Relaxed structures from a DFT study of the reaction In(CH3)2* → InCH3* + CH3* (decomposition of an adsorbed fragment; the group's CH3 moves to a surface Ga atom that is three or more bonds from its site, and its In atom bonds to a surface Ga atom that is bonded to its site) at two bonded surface atoms (Ga-CH3 and Sb-In(CH3)2) on otherwise clean GaSb(110)

They can include metastable forms and reference structures, such as a clean host or a free molecule. Learned potentials proposed many of the starting structures, and made any amorphous part.

A slab (C3Ga30H21InSb30), relaxed in r2SCAN+rVV10 with the first 24 atoms held:
85
Lattice="12.9505 0 0 0 12.2098 0 0 0 27.5" pbc="T T F"
H 2.158 3.586 6
H 6.475 3.586 6
H 10.792 3.586 6
H 2.158 9.691 6
H 6.475 9.691 6
H 10.792 9.691 6
H 0 0.906 6.122
H 4.317 0.906 6.122
H 8.634 0.906 6.122
H 0 7.011 6.122
H 4.317 7.011 6.122
H 8.634 7.011 6.122
Ga 0 0 7.404
Ga 4.317 0 7.404
Ga 8.634 0 7.404
Sb 2.158 4.579 7.404
Sb 6.475 4.579 7.404
Sb 10.792 4.579 7.404
Ga 0 6.105 7.404
Ga 4.317 6.105 7.404
Ga 8.634 6.105 7.404
Sb 2.158 10.684 7.404
Sb 6.475 10.684 7.404
Sb 10.792 10.684 7.404
Ga 2.159 2.963 9.5
Ga 6.475 2.976 9.522
Ga 10.791 2.973 9.522
Ga 2.166 9.075 9.52
Ga 6.472 9.075 9.515
Ga 10.788 9.076 9.515
Sb 4.319 1.443 9.576
Sb 8.632 1.447 9.575
Sb 12.949 1.442 9.576
Sb 4.319 7.546 9.586
Sb 0 7.558 9.574
Sb 8.632 7.552 9.576
Sb 2.166 4.506 11.652
Sb 6.472 4.487 11.705
Sb 10.788 4.49 11.708
Ga 4.328 6.036 11.742
Ga 8.626 6.021 11.713
Ga 12.947 6.021 11.706
Sb 2.162 10.564 11.723
Sb 6.479 10.569 11.71
Sb 10.783 10.571 11.709
Ga 4.323 12.1 11.696
Ga 8.63 12.112 11.701
Ga 12.949 12.091 11.693
Sb 4.349 1.471 13.822
Sb 8.616 1.473 13.834
Sb 12.947 1.469 13.814
Ga 2.175 2.976 13.801
Ga 10.782 2.997 13.916
Sb 4.327 7.484 13.937
Sb 0.011 7.572 13.864
Sb 8.616 7.557 13.873
Ga 6.435 9.085 13.931
Ga 10.781 9.091 13.933
Ga 6.482 3.056 13.95
Ga 2.217 9.083 13.954
Ga 12.819 5.566 15.535
Ga 4.337 11.695 15.522
Ga 8.638 11.688 15.514
Ga 12.943 11.692 15.508
Ga 8.582 5.552 15.56
Sb 2.214 4.473 15.996
Ga 4.484 6.004 16.148
Sb 6.461 4.244 16.309
Sb 10.733 4.235 16.299
Sb 2.16 10.429 16.283
Sb 6.487 10.394 16.271
Sb 10.795 10.392 16.271
H 12.315 1.427 17.389
H 4.716 1.502 17.437
In 2.033 2.121 17.551
C 4.266 7.073 17.795
H 3.349 7.663 17.759
H 5.114 7.752 17.908
C 0.085 1.446 18.209
C 3.968 1.421 18.228
H 3.909 0.395 18.591
H 0.151 0.465 18.678
H 4.23 6.407 18.659
H 12.662 2.17 18.937
H 4.297 2.072 19.042

A slab (C3Ga30H21InSb30), relaxed in r2SCAN+rVV10 with the first 24 atoms held:
85
Lattice="12.9505 0 0 0 12.2098 0 0 0 27.5" pbc="T T F"
H 2.158 3.586 6
H 6.475 3.586 6
H 10.792 3.586 6
H 2.158 9.691 6
H 6.475 9.691 6
H 10.792 9.691 6
H 0 0.906 6.122
H 4.317 0.906 6.122
H 8.634 0.906 6.122
H 0 7.011 6.122
H 4.317 7.011 6.122
H 8.634 7.011 6.122
Ga 0 0 7.404
Ga 4.317 0 7.404
Ga 8.634 0 7.404
Sb 2.158 4.579 7.404
Sb 6.475 4.579 7.404
Sb 10.792 4.579 7.404
Ga 0 6.105 7.404
Ga 4.317 6.105 7.404
Ga 8.634 6.105 7.404
Sb 2.158 10.684 7.404
Sb 6.475 10.684 7.404
Sb 10.792 10.684 7.404
Ga 2.155 2.958 9.498
Ga 6.48 2.957 9.497
Ga 10.792 2.98 9.52
Ga 2.149 9.072 9.51
Ga 6.478 9.071 9.509
Ga 10.798 9.084 9.521
Sb 4.318 1.43 9.599
Sb 8.646 1.44 9.577
Sb 12.937 1.443 9.574
Sb 12.944 7.546 9.592
Sb 4.314 7.56 9.569
Sb 8.641 7.557 9.582
Sb 2.154 4.514 11.63
Sb 6.472 4.521 11.628
Sb 10.798 4.49 11.705
Ga 4.31 6.044 11.708
Ga 8.647 6.02 11.721
Sb 10.793 10.533 11.749
Sb 2.114 10.569 11.706
Sb 6.519 10.563 11.707
Ga 4.318 12.033 11.706
Ga 8.659 12.113 11.712
Ga 12.924 12.116 11.705
Ga 12.943 6.034 11.752
Sb 0 1.497 13.827
Sb 4.309 1.478 13.834
Sb 8.633 1.5 13.83
Ga 2.16 3.037 13.804
Ga 6.464 3.027 13.79
Sb 4.294 7.613 13.812
Ga 10.794 3.042 13.935
Sb 8.63 7.477 13.942
Ga 2.098 9.078 13.911
Ga 6.482 9.073 13.917
Sb 0.029 7.409 13.996
Ga 10.841 9.002 13.974
Ga 4.313 11.638 15.502
Ga 8.639 11.698 15.483
Ga 12.934 11.705 15.494
Ga 8.775 5.466 15.689
Sb 2.262 4.462 16.002
Sb 6.311 4.471 16.005
Ga 4.282 6.206 15.996
Ga 12.832 5.901 16.25
Sb 2.129 10.411 16.244
Sb 6.496 10.4 16.243
Sb 10.786 10.41 16.259
Sb 10.873 4.11 16.365
In 4.243 2.67 17.018
C 4.316 7.161 17.727
H 0.996 7.608 17.815
H 5.237 7.739 17.821
H 3.467 7.842 17.805
C 0.067 7.037 17.851
H 12.179 7.735 17.9
H 5.352 0.57 18.403
H 3.571 0.463 18.533
C 4.43 1.132 18.543
H 4.266 6.44 18.545
H 0.064 6.412 18.746
H 4.468 1.665 19.495

A slab (C3Ga30H21InSb30), relaxed in r2SCAN+rVV10 with the first 24 atoms held:
85
Lattice="12.9505 0 0 0 12.2098 0 0 0 27.5" pbc="T T F"
H 2.158 3.586 6
H 6.475 3.586 6
H 10.792 3.586 6
H 2.158 9.691 6
H 6.475 9.691 6
H 10.792 9.691 6
H 0 0.906 6.122
H 4.317 0.906 6.122
H 8.634 0.906 6.122
H 0 7.011 6.122
H 4.317 7.011 6.122
H 8.634 7.011 6.122
Ga 0 0 7.404
Ga 4.317 0 7.404
Ga 8.634 0 7.404
Sb 2.158 4.579 7.404
Sb 6.475 4.579 7.404
Sb 10.792 4.579 7.404
Ga 0 6.105 7.404
Ga 4.317 6.105 7.404
Ga 8.634 6.105 7.404
Sb 2.158 10.684 7.404
Sb 6.475 10.684 7.404
Sb 10.792 10.684 7.404
Ga 2.156 2.958 9.499
Ga 6.48 2.956 9.497
Ga 10.792 2.98 9.519
Ga 2.148 9.072 9.51
Ga 6.479 9.071 9.509
Ga 10.798 9.083 9.522
Sb 4.318 1.43 9.598
Sb 8.647 1.441 9.577
Sb 12.938 1.444 9.574
Sb 12.945 7.545 9.593
Sb 4.314 7.56 9.568
Sb 8.642 7.556 9.582
Sb 2.155 4.513 11.632
Sb 6.473 4.519 11.629
Sb 10.798 4.488 11.706
Ga 4.31 6.043 11.707
Ga 8.647 6.018 11.72
Sb 10.794 10.534 11.749
Sb 2.114 10.571 11.705
Sb 6.52 10.564 11.706
Ga 4.318 12.034 11.706
Ga 8.66 12.114 11.712
Ga 12.924 12.119 11.706
Ga 12.944 6.033 11.753
Sb 0.004 1.498 13.829
Sb 4.311 1.474 13.837
Sb 8.635 1.499 13.832
Ga 2.165 3.037 13.808
Ga 6.466 3.024 13.791
Sb 4.295 7.617 13.808
Ga 10.796 3.042 13.937
Sb 8.631 7.477 13.94
Ga 2.097 9.079 13.908
Ga 6.483 9.074 13.916
Sb 0.028 7.411 13.994
Ga 10.84 9.003 13.973
Ga 4.315 11.631 15.501
Ga 8.639 11.697 15.485
Ga 12.937 11.704 15.495
Ga 8.775 5.467 15.688
Sb 2.262 4.469 16
Sb 6.309 4.479 15.998
Ga 4.279 6.213 15.993
Ga 12.832 5.905 16.247
Sb 2.131 10.406 16.244
Sb 6.498 10.393 16.245
Sb 10.788 10.41 16.258
Sb 10.873 4.114 16.366
In 4.246 2.686 17.021
C 4.317 7.162 17.727
H 0.988 7.622 17.806
H 5.248 7.72 17.832
H 3.481 7.859 17.8
C 0.07 7.035 17.852
H 12.171 7.719 17.918
H 5.351 0.589 18.413
H 3.569 0.457 18.496
C 4.418 1.137 18.536
H 4.244 6.439 18.543
H 0.09 6.405 18.743
H 4.424 1.657 19.496
